First-principles data

monoclinic AgBiSn$_{2}$Se$_{4}$ [C2/m] by HSE06 hybrid DFT -> theoretical band gap 0.32 eV
tetragonal K$_{2}$LiNbO$_{4}$ [I$\bar{4}$] by HSE06 hybrid DFT -> theoretical band gap 6.07 eV
monoclinic NaTiMoO$_{4}$ [P2/m] by r2SCAN+U -> theoretical band gap 2.07 eV
monoclinic FeAlSb$_{2}$O$_{8}$ [P2/m] by HSE06 hybrid DFT -> theoretical band gap 3.54 eV
cubic In$_{2}$TiBr$_{6}$ [Fm$\bar{3}$m] by HSE06 hybrid DFT -> theoretical band gap 2.06 eV
orthorhombic LiSi$_{4}$C$_{2}$N$_{3}$ [Cmc2$_{1}$] by r2SCAN meta-GGA -> theoretical band gap 2.36 eV
monoclinic BiIn$_{3}$Te$_{6}$ [Pm] by r2SCAN+rVV10 -> theoretical band gap 0.44 eV
monoclinic Zn(OH)$_{2}$ [P2$_{1}$] by HSE06 hybrid DFT -> theoretical band gap 4.33 eV